Simulation summary

## triclinic C6Al2Cl10N2S4 in P-1, triclinic, +2% uniaxial strain along [001], other dimensions held
r²SCAN+D3(BJ) results
strain energy: 0.592 meV/atom
σ (uniaxial, tension positive): 0.418 GPa